Computed values

Within r2SCAN+rVV10, AgKRbSeCl in P6₃mc, No. 186 is found to have an enthalpy of formation of -1.39 eV atom⁻¹. Within DFT (r2SCAN), GaV₈Si₇As₈ in P-4m2, No. 115 is found to have an enthalpy of formation of -0.44 eV atom⁻¹. Within DFT (r2SCAN), AgHf₁₆C₁₂S₈ in R3m, No. 160 is found to have an enthalpy of formation of -1.23 eV atom⁻¹. Within DFT (r2SCAN), Mg₂PN₃ in Cc, No. 9 is found to have an enthalpy of formation of -1.04 eV atom⁻¹. Within DFT (r2SCAN), ZnCd in P-6m2, No. 187 is found to have an enthalpy of formation of 0.12 eV atom⁻¹. Within r2SCAN+rVV10, Mo₂W₃O₁₅ in Cc, No. 9 is found to have an enthalpy of formation of -2.22 eV atom⁻¹. Within DFT (r2SCAN), ZrThSb in P4/nmm, No. 129 is found to have an enthalpy of formation of -0.79 eV atom⁻¹. Within r2SCAN+rVV10, Sc₈RbCl₈ in R-3m, No. 166 is found to have an enthalpy of formation of -1.72 eV atom⁻¹.